[LAK] NbIrCuAl in F-43m (remark: doubtful: the gap is so narrow that the bands may be inverted): electron effective mass m* = 0.32 m₀
[DFT (LDA)] PtS2 in R-3m, ultrathin sheet, number of layers: 3: electron effective mass m* = 0.65 m₀
[DFT (r2SCAN)] MgAl2S2Se2 in P1: electron effective mass m* = 0.48 m₀
[rVV10] Mo3S2Se3Te in Cm, ultrathin sheet, thickness 1 layer: electron effective mass m* = 0.60 m₀